Compound	Space group	Case	expt.	Theory	Result
trigonal MoTa15ThBa7O48	P3	-	-	r2SCAN meta-GGA	D_calc 7.20 g/cm³; formation energy ΔEcp relative to the most competing phases 53 meV atom⁻¹; cohesive energy per atom 7.12 eV atom⁻¹
trigonal ThBi4O12	P-31m	-	-	r2SCAN+rVV10	D_calc 7.99 g/cm³; formation energy ΔEcp relative to the most competing phases 263 meV atom⁻¹; cohesive energy per atom 4.31 eV atom⁻¹
tetragonal Al4La7B36	I4/mmm	-	-	r2SCAN meta-GGA	D_calc 4.58 g/cm³; formation energy ΔEcp relative to the most competing phases 19 meV atom⁻¹; cohesive energy per atom 6.22 eV atom⁻¹; DOS at EF 0.17 per eV per atom
tetragonal Mo3W10TaAs	P4/nmm	-	-	r2SCAN meta-GGA	D_calc 16.50 g/cm³; formation energy ΔEcp relative to the most competing phases 44 meV atom⁻¹; DOS at EF 0.44 per eV per atom
orthorhombic MoTi3SiB7	Cmcm	-	-	r2SCAN meta-GGA	D_calc 5.22 g/cm³; formation energy ΔEcp relative to the most competing phases 36 meV atom⁻¹; cohesive energy per atom 6.56 eV atom⁻¹; DOS at EF 0.16 per eV per atom
rhombohedral Ca5O4S	R-3m	-	-	r2SCAN meta-GGA	D_calc 3.20 g/cm³; formation energy ΔEcp relative to the most competing phases 95 meV atom⁻¹; cohesive energy per atom 5.45 eV atom⁻¹
LiGeO2F	Pnma	-	-	r2SCAN+rVV10	D_calc 4.78 g/cm³; cohesive energy per atom 4.79 eV atom⁻¹
rhombohedral ordered Ba0.5Sr0.5Te	R-3m	-	-	r2SCAN+rVV10	D_calc 4.98 g/cm³; formation energy ΔEcp relative to the most competing phases 7 meV atom⁻¹; cohesive energy per atom 4.36 eV atom⁻¹
cubic Al2Cr3C	P4_132	-	-	HSE06 hybrid DFT	D_calc 4.79 g/cm³; formation energy ΔEcp relative to the most competing phases 192 meV atom⁻¹
orthorhombic BeB2ON2	Cmc2_1	-	-	r2SCAN meta-GGA	D_calc 3.30 g/cm³; formation energy ΔEcp relative to the most competing phases 197 meV atom⁻¹; cohesive energy per atom 6.48 eV atom⁻¹
trigonal SnZr3B5	P-3m1	-	-	r2SCAN meta-GGA	D_calc 6.65 g/cm³; cohesive energy per atom 6.61 eV atom⁻¹; DOS at EF 0.14 per eV per atom
rhombohedral Ga5Cd5Zr16N8	R3m	-	-	r2SCAN meta-GGA	D_calc 7.17 g/cm³; formation energy ΔEcp relative to the most competing phases 60 meV atom⁻¹; cohesive energy per atom 5.50 eV atom⁻¹; DOS at EF 0.34 per eV per atom
Cu3AuTe2	I4132	-	-	r2SCAN+rVV10	D_calc 9.34 g/cm³; formation energy ΔEcp relative to the most competing phases 154 meV atom⁻¹; cohesive energy per atom 3.43 eV atom⁻¹
BaCu2SnS4	I222	-	BaCu2SnS4 (trigonal, P31): density 4.532 g/cm³ (directly measured density)	r2SCAN meta-GGA	D_calc 4.35 g/cm³; formation energy ΔEcp relative to the most competing phases 36 meV atom⁻¹; cohesive energy per atom 4.04 eV atom⁻¹
orthorhombic Y3SrSi4	Pmmn	without spin polarization	-	r2SCAN meta-GGA	D_calc 4.20 g/cm³; cohesive energy per atom 4.89 eV atom⁻¹; DOS at EF 0.45 per eV per atom
Y2SiO4Te	Pbcm	-	-	r2SCAN meta-GGA	D_calc 5.59 g/cm³; formation energy ΔEcp relative to the most competing phases 26 meV atom⁻¹; cohesive energy per atom 6.48 eV atom⁻¹
tetragonal RhGaMn2Zn2O8	P4_32_12	-	-	r2SCAN meta-GGA	D_calc 6.02 g/cm³; formation energy ΔEcp relative to the most competing phases 29 meV atom⁻¹; cohesive energy per atom 4.65 eV atom⁻¹
orthorhombic BeHgF4	Cmcm	-	-	r2SCAN meta-GGA	D_calc 6.41 g/cm³; formation energy ΔEcp relative to the most competing phases 20 meV atom⁻¹; cohesive energy per atom 3.83 eV atom⁻¹
K3Sr16Sm5SbAsS22	Cm	-	-	r2SCAN+rVV10	D_calc 4.03 g/cm³; formation energy ΔEcp relative to the most competing phases 29 meV atom⁻¹
hexagonal PbTa4C2PS2	P-6m2	-	-	r2SCAN meta-GGA	D_calc 10.67 g/cm³; formation energy ΔEcp relative to the most competing phases 9 meV atom⁻¹; cohesive energy per atom 6.79 eV atom⁻¹; DOS at EF 0.27 per eV per atom
B6Sb	R-3m	-	-	r2SCAN meta-GGA	D_calc 4.29 g/cm³; formation energy ΔEcp relative to the most competing phases 1 meV atom⁻¹; cohesive energy per atom 5.67 eV atom⁻¹
Y2MgHfTe6	P-31m	-	-	r2SCAN+rVV10	D_calc 6.01 g/cm³; cohesive energy per atom 4.51 eV atom⁻¹
monoclinic AsTe2	C2	-	-	r2SCAN+D4	D_calc 5.58 g/cm³
triclinic Mo9O23F8	P1	-	-	r2SCAN+U+rVV10	D_calc 3.98 g/cm³; formation energy ΔEcp relative to the most competing phases 60 meV atom⁻¹
tetragonal In2LiAsTeSe	P-4m2	-	-	r2SCAN+rVV10	D_calc 5.00 g/cm³; formation energy ΔEcp relative to the most competing phases 13 meV atom⁻¹; cohesive energy per atom 3.23 eV atom⁻¹
tetragonal ScCsS2	I-42d	-	-	r2SCAN meta-GGA	D_calc 2.97 g/cm³; formation energy ΔEcp relative to the most competing phases 97 meV atom⁻¹; cohesive energy per atom 4.53 eV atom⁻¹
NaLaOTe	P4/nmm	-	-	r2SCAN+rVV10	D_calc 5.36 g/cm³; formation energy ΔEcp relative to the most competing phases 83 meV atom⁻¹; cohesive energy per atom 5.10 eV atom⁻¹
monoclinic V2TiSrO8	C2/m	-	-	r2SCAN meta-GGA	D_calc 3.52 g/cm³; formation energy ΔEcp relative to the most competing phases 5 meV atom⁻¹; cohesive energy per atom 6.15 eV atom⁻¹
tetragonal Ga5Ti2Ge	P-4m2	-	-	DFT (PBEsol)	D_calc 7.06 g/cm³; formation energy ΔEcp relative to the most competing phases 6 meV atom⁻¹; DOS at EF 0.24 per eV per atom
orthorhombic AlTcTi2	Cmcm	-	-	r2SCAN meta-GGA	D_calc 5.95 g/cm³; formation energy ΔEcp relative to the most competing phases -24 meV atom⁻¹; DOS at EF 0.28 per eV per atom
trigonal In8Te	P-3m1	-	-	r2SCAN+rVV10	D_calc 6.94 g/cm³; cohesive energy per atom 2.68 eV atom⁻¹; DOS at EF 0.39 per eV per atom
NaTaO2(SO4)	I4/mcm	-	-	r2SCAN meta-GGA	D_calc 4.56 g/cm³; formation energy ΔEcp relative to the most competing phases 27 meV atom⁻¹; cohesive energy per atom 5.47 eV atom⁻¹